1. isolated system of one neutral tin atom and one neutral xenon atom, lowest electronic state found, spin-unrestricted: scalar-relativistic ωB97M-V (remark: unlike r2SCAN's) net number of unpaired electrons at 0.7 Å 4
2. amorphous indium gallium zinc oxide with an atomic ratio of In:Ga:Zn = 10:1:1, O atom (bonded to 4 In; 2.55 Å from the defect) at an O vacancy holding two H (charge 0; as two H on metals; the missing O was bonded to 2 In, 1 Ga and 1 Zn; nearest metals Ga at 2.2 Å, Zn at 2.2 Å, In at 2.2 Å, In at 2.3 Å and In at 3.6 Å): r²SCAN (remark: not checked against measurements; a learned potential made the glass; with the core hole its sign may differ) initial-state O 1s core-level shift (CLS) from the mean O binding energy in the defect-free film 0.20 eV, initial-state ΔBE(O 1s) vs. the same atom without the defect -0.05 eV
3. amorphous InZnO_x (In/Zn = 1/3), Zn atom (neighbours O at 1.88, 1.90 and 2.39 Å; H at 1.75 Å; nearest metal Zn at 2.70 Å; 1.75 Å from the defect) at an O vacancy holding one H (charge +1; as H on metal; the missing O was bonded to 2 In and 2 Zn; nearest metals In at 2.1 Å, Zn at 2.2 Å, In at 2.5 Å, Zn at 2.7 Å and Zn at 2.7 Å): r²SCAN (remark: not checked against measurements; a learned potential made the glass; without the cell's charged background, about 0.2 eV higher per unit of positive charge; with the core hole its sign may differ) initial-state Zn 1s core-level shift (CLS) from the mean Zn binding energy in the defect-free film 1.57 eV, initial-state ΔBE(Zn 1s) vs. the same atom without the defect 0.37 eV
4. clean TiN(100) surface, C atom (bonded to H and 2 C) of intact adsorbed hexafluoroacetylacetone (enol), coverage 0.86 per nm²: PBEsol ΔSCF on r²SCAN+rVV10 geometries (remark: its lab check passed, but had no case like this; at best metastable, as a reacted form is lower) BE(C 1s) relative to the Fermi edge with single-line experimental calibration 284.85 eV